Computed values

* a (100) superlattice of rutile TiO2 and SnO2, 1 and 3 cation planes in turn, stress-free: HSE06 on r²SCAN+rVV10 geometries (remark: not checked against measurements) formation energy ΔE$_{f}$ with respect to 0.25 TiO$_{2}$ + 0.75 SnO$_{2}$, both in the rutile structure 41.2 meV per formula unit
* rutile TiO$_{2}$ with 6 Ti replaced by Sn in a supercell of 8 formula units, one quasi-random cell, stress-free: PBEsol (remark: not checked against measurements) formation energy ΔE$_{f}$ with respect to 0.25 TiO$_{2}$ + 0.75 SnO$_{2}$, both in the rutile structure 77.0 meV per formula unit